First-principles data

trigonal Ta2C in P-3m1, oxygen interstitial (O_i), p(H2O) = p(H2) = 1 bar, assuming no compound formation / r2SCAN+rVV10 on rescaled r2SCAN geometries (remark: not checked against measurements; beyond the dilute limit, so only a formal value) / log10 of the equilibrium concentration of dissolved O in atoms per host atom at 100 °C: -1.7